Calculated properties

According to DFT-PBE, Hf₅CuSn₃ [P6₃/mcm] (uniaxial [0001] strain of +2.4%) has a density of states within about 0.4 eV of the Fermi level of 0.721 states/eV per atom.

At the DFT-PBE level, TiNb₃Al₂C₂ [P3̄m1] shows a density of states within about 0.4 eV of the Fermi level of 0.377 states/eV per atom.

At the DFT-PBE level, PtMnO₂ [P4/mmm] (with the lattice vectors of PdMnO₂) shows a density of states within about 0.4 eV of the Fermi level of 0.370 states/eV per atom and a largest spin moment on one atom of 4.391 μB.

According to DFT-PBE, Ta₃AlC₂ MAX phase (under biaxial strain of -0.75% in the (0001) plane) has a density of states within about 0.4 eV of the Fermi level of 0.184 states/eV per atom, an energy relative to the unstrained cell of 2.337 meV/atom and a mean in-plane stress, positive in tension of -3.805 GPa.